Computed values

Within r2SCAN, the lanthanum iridium sulfide LaIrS3 (space group Pnma) is found to have a theoretical band gap of 0.9 eV.
NO3Zr8 (space group C2/m) was studied in r2SCAN, where its magnetic moment per atom equals 0.0 μB per atom.
Ba2Y2Sc6In2Al2O3 (space group I4/mmm) was studied in r2SCAN, where its D_calc equals 4.60 g cm⁻³, its decomposition energy (negative if stable) equals 89 meV atom⁻¹, its energy of cohesion equals 4.73 eV per atom and its density of states at the Fermi energy equals 0.28 per eV per atom.
In8SSe15Zn4 (space group P3m1) was studied in G0W0 with spin-orbit coupling, where its theoretical band gap equals 0.9 eV.